tetragonal Au1 Ti1 Zr2 (P42/mmc, no. 131), Mössbauer signal from 197Au nuclei
functional: DFT-r2SCAN
quadrupole splitting (Au): -0.41 mm/s
field gradient Vzz (Au): -3.50 ×10²¹ V/m²
field gradient's asymmetry (Au): 0.76

tetragonal Au4 Ca1 Zn2 (I4/mmm, no. 139)
functional: DFT-r2SCAN
field gradient Vzz (Au): 16.0 ×10²¹ V/m²
field gradient's asymmetry (Au): 0.19

CdAs2 (I4122)
functional: GW (G₀W₀@r2SCAN)
theoretical band gap: 0.9 eV
experiment: band gap = 1.0 eV (approximate value, crystalline)

orthorhombic Ir2 Si3 Ti3 (Cmcm, no. 63)
functional: DFT-r2SCAN
field gradient Vzz (Ir): -4.83 ×10²¹ V/m²
field gradient's asymmetry (Ir): 0.71
quadrupole coupling size (Ir): 95.3 MHz
highest NQR line (Ir): 51.5 MHz

rhombohedral Cr7 Ti6 (R-3m, no. 166)
functional: r2SCAN with spin–orbit coupling
magnetic anisotropy constant: -0.014 MJ/m³
magnetic anisotropy energy: -0.016 meV per magnetic atom

a-Sc0.9Hf0.1O1.55/GaN stack
functional: DFT-r2SCAN
remark: a learned potential made the glass
insulator density: 4.372 g/cm³
insulator's optical permittivity: 4.214

monoclinic Ge1 Ni1 S3 (C2/m, no. 12), p-type carriers
functional: HSE06 with spin–orbit coupling
Seebeck coefficient at 900 K (doping 1e+18 per cm³): 731 μV/K
Seebeck coefficient at 900 K (doping 1e+19 per cm³): 532 μV/K
Seebeck coefficient at 900 K (doping 1e+20 per cm³): 336 μV/K

tetragonal Ag1 Cu1 In2 Se4 (I-4, no. 82)
functional: HSE06 with spin–orbit coupling
undoped Seebeck coefficient (600 K): -493 μV/K
undoped Seebeck coefficient (900 K): -320 μV/K

triclinic C14H26Cl4Hg2N2O4P2S2 (P-1, no. 2)
functional: r2SCAN+rVV10
field gradient Vzz (Hg): 29.1 ×10²¹ V/m²
field gradient's asymmetry (Hg): 0.61

rhombohedral ordered CdTe0.25Se0.75 (R3m, no. 160)
functional: r2SCAN+rVV10
rms displacement along one axis at 0 K (Cd): 0.049 Å
rms displacement along one axis at 0 K (Te): 0.045 Å
rms displacement along one axis at 0 K (Se): 0.047 Å

Ti4Pd5Zn (P4/mmm)
functional: DFT-r2SCAN
Neel temperature: 120 K
Curie Weiss temperature: 237 K

Sc4FeTe (C2/c)
functional: DFT-r2SCAN
universal anisotropy index: 3.4

tetragonal Cr1 Cu2 Te4 (P-42m, no. 111)
functional: DFT-r2SCAN
mean spins by Hirshfeld partitioning (Cr): 2.30 μB

double-layer ZnAl2S4
functional: r2SCAN+rVV10
remark: this method failed a lab check: work of separation
work of separation: 0.258 J/m²

β-Ga2O3 (C2/m, no. 12), nearest-neighbor V_{O}–Zr_{Ga} pair
functional: DFT-HSE06
binding energy (positive if they attract) (Zr_Ga(+1) + v_O(0) → Zr_Ga–v_O(+1)): -0.51 eV
binding energy (positive if they attract) (Zr_Ga(+1) + v_O(0) + e⁻ → Zr_Ga–v_O(0)): -0.40 eV

rhombohedral As2 Eu1 Ga2 O7 (R32, no. 155)
functional: r2SCAN with spin–orbit coupling
magnetic anisotropy constant: 0.21 MJ/m³
magnetic anisotropy energy: 0.26 meV per magnetic atom

cubic CuI(100) deposited on CdSnAs2(100), fit 2
functional: r2SCAN+rVV10
interface dipole: 0.58 eV

cubic Al4 Au4 Ba3 (I-43m, no. 217), Mössbauer signal from 197Au nuclei
functional: DFT-r2SCAN
quadrupole splitting (Au): -2.46 mm/s
field gradient Vzz (Au): -23.2 ×10²¹ V/m²
field gradient's asymmetry (Au): 0.00

triclinic Au1 Br6 Hg1 Na2 (P1, no. 1)
functional: r2SCAN+rVV10
quadrupole coupling size (Au): 104 MHz
highest NQR line (Au): 51.9 MHz

orthorhombic Cr1 Hf1 W1 (Imma, no. 74)
functional: DFT-r2SCAN
best other order less best altermagnet: 0.8 meV per magnetic atom

rhombohedral Cd1 Ga4 S1 Sb4 (R3m, no. 160)
functional: r2SCAN+rVV10
rms displacement at 298 K (S, c): 0.104 Å
rms displacement at 298 K (S, perpendicular to c): 0.113 Å

hexagonal Mo1 N2 Zn1 (P63/mmc, no. 194)
functional: HSE06 with spin–orbit coupling
undoped Seebeck coefficient (a, 600 K): -92 μV/K

rhombohedral F12 Hg3 Li1 Rb2 (R-3, no. 148)
functional: DFT-r2SCAN
electron density of states mass: 13 m_e
effective density of conduction states at 300 K: 1.2e+21 per cm³
distance to the next conduction band of its spin: 0.00 eV
distance to the conduction bottom of the other spin: 2.92 eV
hole mass: 23 m_e
hole density of states mass: 9.9 m_e

MgGeP2(001) deposited on AlAs(100), fit 2
functional: r2SCAN+rVV10
work of separation: 2.42 J/m²